DD-PBE0 on HSE06 geometries gives an In–C defect pair (In_Si–C_i) in diamond cubic Si (Fd-3m) (charge 0, spin 1/2, about Cs symmetry, nucleus: Si with 1 C at 1.80 Å, 3 Si at 2.33 to 2.48 Å and 1 In at 3.02 Å, 1.8 Å from the atom with the most spin) (remark: sensitive to the k-mesh) a net spin on the atom (in its Voronoi cell) of 0.011 electrons.
DFT-HSE06 predicts that a F–O defect pair (F_i–O_i) in 4H-SiC (4H polytype, charge 0, spin 1/2, about Cs symmetry, nucleus: Si with 4 C at 1.85 to 1.89 Å, 1.85 Å from the atom with the most spin, mean of 2 alike) (remark: this charge is never the stable one) has a net spin on the atom (in its Voronoi cell) of 0.009 electrons, a net s spin on the atom (in its PAW sphere) of -0.001 electrons, a net p spin on the atom (in its PAW sphere) of -0.005 electrons and a net d spin on the atom (in its PAW sphere) of 0.008 electrons.